DFT results

[r2SCAN] Mg4RhCu3 (P4/mmm): volume = 15.0 Å³/atom
[PBEsol] tetragonal RbMg4P2As (P4/mmm, No. 123), +1.2% [100] uniaxial strain: volume = 24.8 Å³/atom